Simulation summary

crystal	system	functional	uniaxial stress (tension positive) [N/m]
SnO	sheet, +1% uniaxial strain in its plane, at right angles to a shortest lattice vector	PET-OMat-S (machine-learned potential)	-0.495